DFT results

HfAg2I6 (No. 148) by rVV10 -> softest optical mode frequency at q = 0 (negative if unstable) 16.75 cm-1
ZnIrTa (No. 44), using the TaIrAu cell parameters by DFT (PBEsol) -> softest optical mode frequency at q = 0 (negative if unstable) 83.09 cm-1
BaCa2I6 (R-3m) by rVV10 -> softest optical mode frequency at q = 0 (negative if unstable) 16.53 cm-1
Au4Y (No. 139) by DFT (PBEsol) -> softest optical mode frequency at q = 0 (negative if unstable) -34.71 cm-1